Simulation summary

LiTe2Ti in P-3m1 by r²SCAN+rVV10 → density 5.49 g/cm³, energy above competing phases 0 meV/atom, cohesive energy 3.87 eV/atom, states at Fermi level 0.28 per eV per atom
TiN/HfO2 (1.8 nm)/SiO2 (0.7 nm) gate stack with 3 vacancies in the oxygen plane, 4 vacancies in the contact plane and 1 C in the second plane by r²SCAN → threshold voltage -0.326 V, log10 of the gate leakage -1.26 A/cm², effective work function 3.88 eV